aqueous cleavage of the Si-O bond of Si(OH)3-OPO(OH)2 (a cluster model of phosphosilicate glass) by two HF, 3 extra explicit H2O, [preassociated etchant] = 1 M, associative mechanism
functional: ωB97M-V/SMD//B3LYP-D4
remark: this method missed its lab check
free energy of the pre-reaction complex with respect to the isolated reactants at 25 °C: -2.2 kJ/mol
Gibbs free energy of the first transition state (Si-F bond formation and H transfer) relative to the separated reactants at 25 °C: 26.5 kJ/mol
Gibbs free energy change for forming the intermediate adduct from the separated reactants at 25 °C: -14.9 kJ/mol
free energy of the second transition state (Si–O bond breaking) relative to the isolated reactants at 25 °C: 5.1 kJ/mol
ΔG of the product complex vs. separated reactants (25 °C): -29.0 kJ/mol

oxidative attack of aqueous H2O2, together with NH3, on the Ge–Si bond of the SiGe model cluster GeH3-SiH3, 3 extra explicit H2O, preassociated etchant at 1 mol/L, multistep oxidation
functional: ωB97M-V/SMD//B3LYP-D4
remark: this method missed its lab check
free energy of the pre-reaction complex with respect to the isolated reactants at 25 °C: 28.2 kJ/mol
free energy of the Si–O bond-forming transition state TS1 relative to the isolated reactants at 25 °C: 58.8 kJ/mol
Gibbs energy change on forming the intermediate (bond not yet broken) from the isolated reactants at 25 °C: 55.3 kJ/mol
Gibbs energy of the second transition state relative to the separated reactants (Ge-O forms, Ge-Si breaks, O-O breaks and H transfer, 25 °C): 82.6 kJ/mol
ΔG of the product complex vs. separated reactants (25 °C): -396.8 kJ/mol